First-principles data

Within DFT-r2SCAN, RhPTe (space group P2_1/c) is found to have a mean electron effective mass of 0.62 electron masses.

Ta2CuP (space group P2_1/m) was studied in DFT-r2SCAN, where its mean Bader charge (Ta) equals 1.12 e, its mean Bader charge (Cu) equals -0.80 e and its mean Bader charge (P) equals -1.44 e.

gadolinium oxyhydride (space group F-43m) was studied in DFT-r2SCAN, where its energy above hull equals 0.0 meV/atom, its cohesive energy equals 5.47 eV/atom and its density equals 7.49 g/cm³.

Ba2SrRe2O9 (space group R-3m) was studied in DFT-HSE06, where its calculated band gap equals 0.6 eV.

Sc2CoNi (space group P4/mmm) was studied in DFT-r2SCAN, where its log moment slope with log volume equals 1.83 and its hydrostatic bulk modulus equals 106 GPa.

Mg3ZrIr4 (space group Im-3m) was studied in DFT-r2SCAN, where its states at the Fermi level equals 0.28 per eV per atom.

Within DFT-r2SCAN, Zr3Rh (space group Cmcm) is found to have an absorption of a small sphere in water (400 to 700 nm) of 13 μm²/μm³ and an absorption of a small sphere in water (700 to 1350 nm) of 3.9 μm²/μm³.

Within DFT-r2SCAN, Y2RhAl8 (space group P4/mmm) is found to have a colour CIELAB (L*) of 79, a colour CIELAB (a*) of 1, a colour CIELAB (b*) of -4 and a colour CIELAB (C*) of 4.